DFT results

Task: estimate the HSE06 result for H_i in a-In-Ga-Zn-O (In:Ga:Zn = 3:1:1) (168-atom cell, configuration 8, Fermi energy at the conduction band edge, ½H2 reference) (remark: a learned potential made the glass; the activation energy is too high, to judge by measurements).
Answer: ΔE_f(min) + ΔE_m(long-range) for charge state +1 -0.07 eV

Task: estimate the PBEsol result for Re at the Σ5 (310)[001] symmetric tilt grain boundary in fcc Cu (one solute atom per 0.81 nm²) (remark: the same calculation in r2SCAN missed its lab check).
Answer: segregation energy at the most stable site, relative to a substitutional site in bulk Cu (negative = favorable segregation) -0.40 eV

Task: estimate the HSE06 result for near-interface N_O in an a-HfO2/a-In3GaZn2O8 stack (site in the amorphous In3GaZn2O8 film, 2.6 Å off interface 1, bonds to 3 indium and 1 zinc) (remark: one site in one model; a metastable level; the glass itself may hold the carrier; includes a wider rearrangement of the stack; this method missed its lab check; includes rebonding).
Answer: vertical charge transition level above the VBM of amorphous In3GaZn2O8 (charge +1 → +2) -0.02 eV, reorganization energy in the final charge state, q = +1 → +2 1.56 eV and total mass-weighted displacement, +2/+1 13.3 amu^½ Å

Q: What does r2SCAN-D4//ωB97X-D3(BJ) give for gaseous Co(iPr-amd)2 (name: bis(N,N'-diisopropylacetamidinato)cobalt) (remark: not checked against measurements; not a one-electron transition, so may not be a spectrum's first strong band)?
A: The ionisation energy (vertical) is 6.08 eV.

Task: estimate the HSE06 result for Co at the Hf position in HfSiO4 in #141 (charge -1, spin 2, about C2v symmetry, nucleus: Si with 4 O at 1.61 to 1.62 Å, 2.79 Å from the atom with the most spin).
Answer: Voronoi spin population of the atom 0.000 electrons, atomic s spin population ρ_s (PAW sphere) -0.001 electrons, p-orbital spin population in the atom's PAW sphere 0.001 electrons and d-projected spin magnetization within the atom's PAW sphere -0.001 electrons

Task: estimate the r2SCAN+rVV10 result for the reaction Mg-O + H2 → Mg-H + H-O of one molecule with one Mg-O bond in MgSiO3 with an amorphous structure (single representative site, r(Mg–O) = 1.99 Å, 5 O on the attacked Mg, 1 Si + 2 Mg on the leaving O, angles to the bond 121°/145°) (remark: a learned potential made the glass; other bonds change too; the attacked bond doesn't fully break; a higher saddle may lie on the way).
Answer: zero-point energy correction to the transition-state energy relative to the free gas and the empty glass 0.17 eV

Q: What does r2SCAN+rVV10//rev-vdW-DF2 give for the reaction AlH(CH3)2* → Al(CH3)2* + H* on Al/Ni-terminated NiAl(110) precovered with 2.4 (Cp) per nm² (surface cell area 1.64 nm²) (remark: this method puts whole depositions too far uphill; the layer rearranges into a higher form than its reference, and a lower one may exist; the search may have missed a lower arrangement of the layer)?
A: The ΔE of reaction with adsorbates at infinite separation is -0.20 eV.

Q: What does DD-PBE0 on HSE06 geometries give for N on O's site next to a vacancy of Mg in MgO in Fm-3m (charge +1, spin 1, about Cs symmetry, nucleus: O with 5 Mg at 1.98 to 2.07 Å, 2.54 Å from the atom with the most spin, mean of 2 alike)?
A: The ¹⁷O isotropic hyperfine coupling constant is -9.09 MHz, the ¹⁷O dipolar hyperfine coupling T (A∥ = a_iso + 2T) is -4.38 MHz, the ¹⁷O nuclear quadrupole coupling e²Qq/h is 1.23 MHz and the Voronoi spin population of the atom is 0.047 electrons.

Q: What does HSE06 give for Li on Ga's site in β-Ga2O3 in C2/m (charge 0, spin 1, on the Ga site with 4 O at a mean 1.84 Å, about C1 symmetry, nucleus: O with 1 Li at 1.97 Å and 2 Ga at 2.02 Å, with the most spin)?
A: The p-orbital spin population in the atom's PAW sphere is 0.724 electrons.

Task: estimate the TASK on r2SCAN geometries result for β-Ga2O3:I (C2/m) with [I] = 3.2×10²¹ cm⁻³ (5.56% of the O sites) (neutral-dopant supercell, site adjacent to 3 Ga atoms (1 on tetrahedral sites), cell held at the pristine r2SCAN lattice, spin-orbit coupling omitted) (remark: the same calculation in HSE06 missed its lab check).
Answer: theoretical ΔE_g (undoped host, same electron density, jellium background) -0.112 eV, absorption-edge upshift ΔE (undoped host + jellium, same electron concentration n) 1.733 eV, Drude effective mass of the pure host with as many conduction electrons on a homogeneous positive background 0.593 mₑ and bare plasma energy of the jellium-doped host at the same electron density 2.72 eV

Q: What does r2SCAN+rVV10 give for a 4-atom Ag cluster on monolayer MoSe2 (lowest heaped or upright form)?
A: The min. d(Ag–Ag), intracluster is 2.62 Å, the shortest bond length to surface Se is 2.61 Å, the cluster charge by Bader (QTAIM) partitioning is 0.32 e, the net spin magnetisation of the cluster by Hirshfeld partitioning is 0.0 μ_B and the adhesion energy of the cluster to the support, without cluster relaxation energy (positive = attractive) is 2.01 eV.

Task: estimate the HSE06 result for Si at the Hf position complexed with an O monovacancy in ferroelectric orthorhombic HfO2 (charge -1, spin 1/2, on the O site with 3 Hf at a mean 2.10 Å, about C1 symmetry, nucleus: O with 1 Si at 1.74 Å and 2 Hf at 2.07 to 2.20 Å, 1.74 Å from the atom with the most spin) (remark: the electron may be partly the host's own).
Answer: p-orbital spin population in the atom's PAW sphere 0.016 electrons